Simulation summary

crystal & symmetry & method & bulk elastic modulus [GPa] \\
\hline
RhBO3 & R-3c & r2SCAN & 231 \\